[PET-OMat-S+D3(BJ) (machine-learned potential)] tetragonal ordered In0.5Al0.5Sb in P-4m2: mean atomic volume = 31.9 Å³ per atom
[r²SCAN] monoclinic ordered Mg0.25Zn0.75O in Pm, ε_biax = +1.5% in the (010) plane: mean atomic volume = 12.0 Å³ per atom
[PBE+D3(BJ)] tetragonal MgN2 in I4/mmm: density of states N(E) averaged over approximately EF ± 0.2 eV = 0.510 states/eV per atom, average band velocity magnitude at EF = 4.242 10⁵ m/s
[r²SCAN] monoclinic TaMo7 in C2/m, external pressure of 4 GPa: maximum distance from Ta to its first-shell neighbors = 2.751 Å, relative volume change = -1.448 %
[PET-OMat-S (machine-learned potential)] ordered In0.5Ga0.5Se, sheet: lowest zone-centre optic mode frequency (negative when imaginary) = 39.95 cm-1
[LDA] Li2Y in Fd-3m, on the lattice of Li2Ca: Poisson's ratio from the Hill-averaged bulk and shear moduli = 0.287, longitudinal wave speed cL in a polycrystal = 3.396 km/s, S-wave velocity of the polycrystalline material = 1.854 km/s, elastic Debye temperature θD = 209.0 K
[rev-vdW-DF2] trigonal WSSe in P-3m1, 15% unlike-species pairs, P-3m1 ordering: mean atomic volume = 19.3 Å³ per atom
[PBEsol] orthorhombic Sc2InN3 in Immm, ε_biax = +1.2% in the (001) plane: lattice constant a = 3.259 Å, b lattice parameter = 4.594 Å, c-axis lattice parameter = 9.516 Å, volumetric mass density = 5.753 g/cc, mean nearest-neighbour distance = 2.236 Å, min. N–1NN distance = 2.211 Å